First-principles data

Calculations on HAlO2 (space group Pmn21) (at 10 GPa) with DFT-PBE (remark: doubtful) yield a smallest first-neighbour distance of oxygen of 1.070 Å and a distance from oxygen to the furthest atom in its first coordination sphere of 1.395 Å. Calculations on Hf2ZrTiO8 (space group Pm) with DFT-PBEsol yield a smallest first-neighbour distance of oxygen of 1.944 Å and a distance from oxygen to the furthest atom in its first coordination sphere of 2.438 Å.